monoclinic Sc4SbTe4 (C2/m), uniaxial [001] strain of -3%, laterally clamped by PET-MAD-S 1.6 (machine-learned potential) -> lowest q = 0 optical phonon frequency ν_opt (minus sign if imaginary) 63.87 cm⁻¹
monoclinic BaMgB2O5 (C2), biaxially strained by -0.5% in the (100) plane by r2SCAN -> lowest q = 0 optical phonon frequency ν_opt (minus sign if imaginary) 116.0 cm⁻¹
orthorhombic Ag3Al (Imm2) by EAM (force field) -> lowest q = 0 optical phonon frequency ν_opt (minus sign if imaginary) 66.31 cm⁻¹
tetragonal CaCrMnP2 (I-4m2) by MACE-MPA-0 (machine-learned potential) (remark: doubtful: it relaxed to a cell whose proportions differ from the given one's by over 8%) -> lowest q = 0 optical phonon frequency ν_opt (minus sign if imaginary) 137.0 cm⁻¹
tetragonal V2Sn (I4/mmm), biaxially strained by +2% in the (100) plane by LDA -> lowest q = 0 optical phonon frequency ν_opt (minus sign if imaginary) 163.7 cm⁻¹
monoclinic VPtGe (P21/m) by PET-OMat-S (machine-learned potential) -> lowest q = 0 optical phonon frequency ν_opt (minus sign if imaginary) 90.02 cm⁻¹
cubic Ru3Pt (Pm-3m), lattice fixed to that of Fe3Pt by HSEsol -> lowest q = 0 optical phonon frequency ν_opt (minus sign if imaginary) 154.4 cm⁻¹
orthorhombic NiZnSi (Imma) by PET-OMat-S (machine-learned potential) -> lowest q = 0 optical phonon frequency ν_opt (minus sign if imaginary) -189.9 cm⁻¹
rhombohedral VB3 (R-3m) by PBEsol -> lowest q = 0 optical phonon frequency ν_opt (minus sign if imaginary) 309.5 cm⁻¹, phonon-limited basal-plane resistivity at 300 K 24.77 μΩ·cm, phonon contribution to the c-axis resistivity at 300 K 20.68 μΩ·cm, λ_e-ph 0.320, electron mean free path at 300 K 8.461 nm
tetragonal KAgH2F4 (I422) by PET-MAD-S 1.6 (machine-learned potential) -> lowest q = 0 optical phonon frequency ν_opt (minus sign if imaginary) 53.83 cm⁻¹
WO3 (P-421m), -2.25% biaxial strain in the (100) plane, other dimensions held by r2SCAN -> lowest q = 0 optical phonon frequency ν_opt (minus sign if imaginary) -249.6 cm⁻¹
cubic MgLuCu2 (Fm-3m) by HSE06 -> lowest q = 0 optical phonon frequency ν_opt (minus sign if imaginary) 84.75 cm⁻¹
rhombohedral PbWF6 (R-3) by PBEsol -> lowest q = 0 optical phonon frequency ν_opt (minus sign if imaginary) 69.32 cm⁻¹
rhombohedral KZn2BO3Cl2 (R32), +1.5% (0001) biaxial strain, out-of-plane dimension fixed by PBEsol -> lowest q = 0 optical phonon frequency ν_opt (minus sign if imaginary) 47.00 cm⁻¹
trigonal B2Al4P5As (P3m1) by SevenNet-0 (machine-learned potential) -> lowest q = 0 optical phonon frequency ν_opt (minus sign if imaginary) 49.72 cm⁻¹
tetragonal Ba2HgTe2F2 (P-4m2) by HSE06 -> lowest q = 0 optical phonon frequency ν_opt (minus sign if imaginary) 38.93 cm⁻¹